1. first transition state in the aqueous cleavage of the Si-Si bond of Si(OSiH3)2(SiH3)-SiH3 (a cluster model of silicon under its native oxide) by OH⁻, 3 further explicit waters, etchant at 1 mol/L, associative path; at this point: Si-O forms and H transfer: B3LYP-D4/C-PCM Si-Si bond distance (bond to the leaving group) 2.344 Å, imaginary frequency magnitude 717 cm^-1, silicon–oxygen separation along the forming bond 2.741 Å, ∠(incoming group···central atom–leaving group) 73 deg